Calculated properties

1. Al2Np2O5 (P4/mmm): r2SCAN+U Bader volume averaged over Al sites 6.2 Å³, Bader volume averaged over Np sites 17.8 Å³, Bader volume averaged over O sites 11.2 Å³
2. BiSe3Si (R-3): GW (G0W0@r2SCAN) calculated minimum direct band gap 1.60 eV, quasiparticle renormalization factor Z at the VBM 0.76, renormalisation factor Z at the conduction-band minimum 0.78, calculated E_g (with SOC) 1.07 eV, calculated SOC-corrected minimum direct gap 1.07 eV
3. Pd4Pt2In (C2/m): r²SCAN shortest Pt–Pt bond length 2.76 Å, nearest-neighbour bond length d(Pd–In) 2.77 Å, shortest Pd–Pd bond length 2.78 Å
4. BiLa4PS2 (P2/m): r2SCAN+rVV10 Bader volume averaged over La sites 23.3 Å³, Bader volume averaged over Bi sites 41.5 Å³, Bader volume averaged over P sites 33.5 Å³, Bader volume averaged over S sites 30.1 Å³
5. CIrRu2Sc (P4/mmm): r²SCAN C_abs/V of a small sphere in water (400–700 nm) 6.5 μm²/μm³, C_abs/V of a small sphere in water (700–1350 nm) 4.5 μm²/μm³
6. AsIn8 (I4/mmm): r²SCAN C_abs/V of a small sphere in water (400–700 nm) 6.0 μm²/μm³, C_abs/V of a small sphere in water (700–1350 nm) 1.5 μm²/μm³
7. F6MgMn (R-3): r2SCAN+U site-resolved magnetic moment (Mn) 2.49 μ_B
8. LiCo(CO3)2 (R-3): r2SCAN+U shifted to the HSE06 gap RI at 589 nm (polarization ⊥ c) 2.17, real part of the refractive index for E ∥ c at 589 nm 1.77
9. ZnSb4(NH3)6S7 (P-1): r2SCAN+rVV10 hole effective mass at 13 degrees from the crystallographic a direction 4.2 m0, m_h* (16° from b*) 5.0 m0, hole mass 10° off the c-axis 16 m0
10. ordered Mg2.5Zn0.5Ga2 (P4/mmm): r²SCAN C_abs/V of a small sphere in water (400–700 nm) 11 μm²/μm³, C_abs/V of a small sphere in water (700–1350 nm) 0.53 μm²/μm³
11. HfNbAg2Ge4 (P4mm): r²SCAN Fermi-level density of states 0.24 per eV per atom
12. BaO12Pu3Rb2 (P-1): r2SCAN+U spin splitting between the valence band edges 0.26 eV, energy separation between the spin-up and spin-down conduction band minima 0.04 eV
13. Al2Pd9Sr (I41/amd): r²SCAN intraband plasma frequency 4.03 eV, Fermi-surface rms average of v_F 5.19 ×10⁵ m/s, resistivity–mean free path product (ρλ) 16.8 ×10⁻¹⁶ Ω m², minimum plasma energy ħω_p 3.76 eV, ω_p,max 4.17 eV, ρ × λ (best axis) 16.0 ×10⁻¹⁶ Ω m²
14. GaSb3Ti5 (P63/mcm): r²SCAN Fermi-level density of states 0.53 per eV per atom
15. Au2PdSn6 (C2/m): r²SCAN DOS at E_F with SOC 0.35 per eV per atom
16. K2(H6TeO6)(SeO4) (potassium selenate tellurate) (C2/c): r²SCAN average QTAIM charge of K 0.90 e, average QTAIM charge of H 0.63 e, average QTAIM charge of Te 3.48 e, average QTAIM charge of Se 2.95 e, average QTAIM charge of O -1.20 e
17. CeS4Tl4 (C2/m): r2SCAN + SOC r²SCAN energy gap with spin-orbit interaction 0.65 eV
18. SZn2Zr4 (C2/m): r²SCAN elastic tensor component C11 134 GPa, elastic tensor component C12 109 GPa, elastic tensor component C13 78.0 GPa, elastic tensor component C22 159 GPa, elastic tensor component C23 103 GPa, elastic tensor component C33 200 GPa
19. perovskite praseodymium gallate: r²SCAN conduction-band effective mass 0.47 m0
20. Zr3PdGa3 (C2/m): r²SCAN width of the photon-energy range with hyperbolic dispersion 0.00 eV, average imaginary part of the interband relative permittivity (800–2500 nm) 35
21. Pt6RhZn (P4/mmm): r²SCAN real dielectric function ε_1(633 nm) -20, imaginary relative permittivity (2nk) at 633 nm 26
22. BPd8Sn2 (Immm): r²SCAN Fermi-level density of states 0.35 per eV per atom
23. CuMgRh6 (C2/m): r²SCAN bulk modulus B 222 GPa
24. Ir5Mn (Cmmm): r²SCAN elastic tensor component C44 228 GPa, elastic tensor component C55 239 GPa, elastic tensor component C66 228 GPa